Simulation summary

| formula | symmetry | system | method | remark | result |
|---|---|---|---|---|---|
| orthorhombic HfO2 | Pca2_1, #29 | Sc_Hf, charge 0, spin 1/2, about C1 symmetry, nucleus: O with 3 Hf at 2.03 to 2.21 Å, 2.59 Å from the atom with the most spin | HSE06 | a lower, rearranged state exists; the electron may be partly the host's own | isotropic ¹⁷O hyperfine coupling a -13.0 MHz; axial ¹⁷O hyperfine coupling b (A∥ = a + 2b) -13.5 MHz; quadrupole coupling eQVzz/h of ¹⁷O 2.10 MHz; field-gradient asymmetry η 0.64; net spin on the atom (in its Voronoi cell) 0.077 electrons; net s spin on the atom (in its PAW sphere) 0.002 electrons |
| α-Al2O3 | - | Cl_O–Ca_Al pair, charge +2, spin 1, about C1 symmetry, nucleus: O with 3 Al at 1.88 to 1.95 Å, 1 O at 2.13 Å and 1 Ca at 2.18 Å, 5.85 Å from the atom with the most spin | DD-PBE0 on HSE06 geometries | - | isotropic ¹⁷O hyperfine coupling a -36.6 MHz; axial ¹⁷O hyperfine coupling b (A∥ = a + 2b) -38.0 MHz; quadrupole coupling eQVzz/h of ¹⁷O -7.43 MHz; net spin on the atom (in its Voronoi cell) 0.455 electrons |
| monoclinic ZrO2 | P2_1/c, #14 | Y_Zr–Y_Zr pair, charge -1, spin 1/2, about C1 symmetry, nucleus: O with 2 Zr at 2.02 to 2.05 Å and 1 Y at 2.28 Å, 2.81 Å from the atom with the most spin | DD-PBE0 on HSE06 geometries | this charge is never the stable one | isotropic ¹⁷O hyperfine coupling a -2.33 MHz; axial ¹⁷O hyperfine coupling b (A∥ = a + 2b) -4.11 MHz; quadrupole coupling eQVzz/h of ¹⁷O 1.12 MHz; net spin on the atom (in its Voronoi cell) 0.022 electrons |
| HfZrO4 | Pc, #7 | La_Hf–F_O pair, polar orthorhombic phase, Hf and Zr in alternate (001) planes, charge -1, spin 1/2, on the O site with 1 Hf and 2 Zr at a mean 2.11 Å, about C1 symmetry, nucleus: O with 2 Zr at 2.06 to 2.23 Å, 1 Hf at 2.15 Å and 1 La at 2.82 Å, 2.23 Å from the atom with the most spin | HSE06 | - | isotropic ¹⁷O hyperfine coupling a -4.40 MHz; axial ¹⁷O hyperfine coupling b (A∥ = a + 2b) -4.71 MHz; quadrupole coupling eQVzz/h of ¹⁷O 1.28 MHz; field-gradient asymmetry η 0.61; net spin on the atom (in its Voronoi cell) 0.060 electrons; net s spin on the atom (in its PAW sphere) 0.001 electrons |
| rutile GeO2 | P4_2/mnm, #136 | Tc_Ge, charge -1, spin 1, about D2h symmetry, nucleus: O with 3 Ge at 1.85 to 1.93 Å, 3.47 Å from the atom with the most spin, mean of 4 alike | r2SCAN on HSE06 geometries | in a test radical the isotropic part was over 25% off the all-electron value | isotropic ¹⁷O hyperfine coupling a -1.13 MHz; axial ¹⁷O hyperfine coupling b (A∥ = a + 2b) -0.27 MHz |